In5GaAs6 (Cm), +1.5% shear strain between [001] and [010] / PBE / strain energy 0.536 meV per atom / tangential stress 0.418 GPa
cubic zinc telluride (ZnTe) (F-43m, No. 216), ε_biax = +1.2% in the (001) plane / PBE / strain energy 1.456 meV per atom / average in-plane normal stress (+ tensile, − compressive) 0.702 GPa
rock-salt CeSb, ε_biax = -2% in the (001) plane / SevenNet-0 (machine-learned potential) / strain energy 11.70 meV per atom / average in-plane normal stress (+ tensile, − compressive) -3.051 GPa
cubic Laves phase V2Zr, ε_biax = -0.5% in the (110) plane / SevenNet-l3i5 (machine-learned potential) / strain energy 0.046 meV per atom / average in-plane normal stress (+ tensile, − compressive) -0.086 GPa